DFT results

| formula | symmetry | theory | remark | mixing energy relative to Sc and Mg in the P63/mmc structure [meV atom⁻¹] |
|---|---|---|---|---|
| Mg1 Sc1 | C2/m | MACE-MPA-0 (machine-learned potential) | - | 0.579 |
| Mg3Sc | Imm2 | DFT-LDA | doubtful: it includes the strain energy of another functional's geometry | 21.82 |